{"formula": "amorphous GeS2", "case": "reaction S-S + H2 → S-H + H-S of one molecule with one S-S bond, at one 2.06 Å bond picked for a low transition state, for a low product and as typical, with the attacked S bonded to 1 S and 1 Ge, and the leaving S to 1 S and 1 Ge at an angle of 101° to the bond, with the molecule beside it, before it reacts", "xc": "r²SCAN+rVV10", "remark": "a learned potential made the glass", "Bader charge on S at the site of attack [e]": -0.29, "partial charge (Bader) on the leaving S [e]": -0.30, "net Bader charge on the reacting molecule's attacking H [e]": 0.01, "AIM charge on the hydrogen atom being transferred [e]": -0.03}